First-principles data

- bare amorphous HfO2, reaction [C4H9S]* + Hf(NMe2)4 → NMe2* + [C4H9S]Hf(NMe2)3 (Hf(NMe2)4 = tetrakis(dimethylamido)hafnium) at a full inhibitor layer of butanethiol (bound by BuSH → C4H9S* + H*; 0.8 per nm²), 1.19 nm² cell: HSE06-D3(BJ)//r2SCAN+rVV10 (remark: not checked against measurements; in the adsorbed product the ligand only bridges to the surface; one patch of a glass that a learned potential made) reaction energy (from the separated reactants to the adsorbed products) -1.33 eV